First-principles data

## Hg2Se4Sn in I-4
r2SCAN+rVV10 results
formation energy: -0.3 eV per atom

## CsKP2S6 in C2
r2SCAN+rVV10 results
formation energy: -0.8 eV per atom

## AuCs2Sn in P-4m2
r2SCAN results
formation energy: -0.4 eV per atom

## Hf2NiSiP in P63/mmc
r2SCAN results
formation energy: -1.1 eV per atom

## Ca2Ge2O7Sr in I4/mmm
r2SCAN results
formation energy: -2.6 eV per atom

## Al6C3N2 in R-3m
r2SCAN results
formation energy: -0.6 eV per atom

## orthorhombic perovskite sodium iron trifluoride
r2SCAN results
formation energy: -2.6 eV per atom

## Au2Br6Pt in C2/m
r2SCAN+rVV10 results
formation energy: -0.2 eV per atom

## montroydite (HgO) in Pnma
r2SCAN+rVV10 results
formation energy: -0.4 eV per atom
lab value: formation enthalpy = -90.79 kJ/mol (298 K)

## β-palladium hydride
r2SCAN results
formation energy: -0.1 eV per atom

## Mn2O3(OH) in Pc
r2SCAN+U results
formation energy: -1.7 eV per atom

## Mn2CoCuAs2 in I-42d
r2SCAN results
formation energy: -0.2 eV per atom